* Si₂CGe (space group P3m1), -2.4% [0001] uniaxial strain: GGA-PBEsol density of states within about 0.2 eV of the Fermi level 0.241 states/eV per atom, mean Fermi velocity 5.163 10⁵ m/s, energy relative to the unstrained cell 5.648 meV/atom, uniaxial stress, positive in tension -5.545 GPa
* Na2AgI3 (space group P-3m1): MACE-MPA-0 (machine-learned potential) bulk modulus 20 GPa
* GeHg₂SnO₅ (space group P3m1): LAK (remark: doubtful: it includes the strain energy of another functional's geometry) formation energy -0.96 eV/atom
* Rb₂K₃Cl₅ (rubidium potassium chloride) (space group C2/m), -2% (001) biaxial strain: GGA-PBEsol energy relative to the unstrained cell 3.163 meV/atom, mean in-plane stress, positive in tension -0.729 GPa
* Al₂InAsSb₂ (space group Cm): r2SCAN+D4 formation energy -0.31 eV/atom
* GaBN2 (space group P-62m), at 0.5 GPa: vdW-DF hole mass (harmonic mean over directions) 1.190 m_e
* Ga₃InSe₃S (space group P3m1), +0.5% [0001] uniaxial strain: r2SCAN+rVV10 hole mass (harmonic mean over directions) 0.338 m_e
* Al4SiO8 (space group C2/m), at 1.5 GPa: HSE06@PBE theoretical band gap 6.74 eV [experiment: Al4SiO8 (mullite, Pbam) at ambient pressure: band gap 7.7 eV (single crystal, electron energy loss)]